DFT results

| compound | system | method | remark | result |
|---|---|---|---|---|
| amorphous In-Zn oxide (In:Zn = 1:1) | O atom (neighbours Zn at 1.92 Å (which has 4 O), In at 2.16 Å (6 O), In at 2.26 Å (5 O), In at 2.28 Å (6 O)), defect-free, quenched sample 7 | DFT-r2SCAN | not checked against measurements; a learned potential made the glass | initial-state O 1s core-level shift (CLS) from the mean O binding energy in the defect-free film -0.09 eV |
| amorphous multicomponent oxide with In, Ga and Zn cations in a mole ratio of 1:1:4 | O atom (bonded to 2 Ga and 2 Zn; 2.59 Å from the defect) at interstitial H (charge -1; as a hydroxyl; nearest metals Ga at 2.4 Å, Ga at 2.6 Å, Ga at 2.6 Å, Zn at 2.7 Å and Zn at 2.8 Å) | DFT-r2SCAN | not checked against measurements; a learned potential made the glass; it may ionize in a larger cell; metals trap two of the electrons, and in HSE06 such forms are almost never as stable as charge +1; includes a lasting rearrangement of the glass; without the cell's charged background, about 0.2 eV higher per unit of positive charge; with the core hole its sign may differ | initial-state O 1s core-level shift (CLS) from the mean O binding energy in the defect-free film 0.45 eV; O 1s binding energy shift without final-state effects, relative to the same atom in the absence of the defect 0.52 eV |
| amorphous Ga-Zn oxide (Ga:Zn = 1:5) | O atom (bonded to 1 Ga and 3 Zn; 3.20 Å from the defect) at an O vacancy (charge +2; the missing O was bonded to 4 Zn; nearest metals Zn at 2.1 Å, Zn at 2.4 Å, Zn at 2.5 Å, Zn at 2.5 Å and Zn at 3.0 Å) | DFT-r2SCAN | not checked against measurements; a learned potential made the glass; without the cell's charged background, about 0.2 eV higher per unit of positive charge; with the core hole its sign may differ | initial-state O 1s core-level shift (CLS) from the mean O binding energy in the defect-free film 0.45 eV; O 1s binding energy shift without final-state effects, relative to the same atom in the absence of the defect 0.04 eV |
| amorphous In-Ga-Zn oxide (In:Ga:Zn = 1:4:1) | O atom (bonded to 1 In, 1 Ga and 1 Zn; 3.19 Å from the defect) at an O vacancy holding two H (charge +2; as one H on metal and a hydroxyl; the missing O was bonded to 1 In, 1 Ga and 2 Zn; nearest metals Zn at 1.9 Å, Zn at 2.0 Å, Ga at 2.2 Å, In at 2.4 Å and Ga at 3.5 Å) | DFT-r2SCAN | not checked against measurements; a learned potential made the glass; the structure isn't a minimum in HSE06; without the cell's charged background, about 0.2 eV higher per unit of positive charge; with the core hole its sign may differ | initial-state O 1s core-level shift (CLS) from the mean O binding energy in the defect-free film -0.27 eV; O 1s binding energy shift without final-state effects, relative to the same atom in the absence of the defect 0.16 eV |